Computed values

| Compound | System | Method | Remark | Energy gain on adsorption of an isolated atom, E(slab) + E(free atom) − E(adatom/slab) [eV] |
|---|---|---|---|---|
| single Ru adatom on Ru(0001), with a full layer of H in fcc hollows | adsorbate–surface reactions permitted | r²SCAN+rVV10 | this method missed its lab check; it reacts with the surface, and a lower structure may well be missing | 3.89 |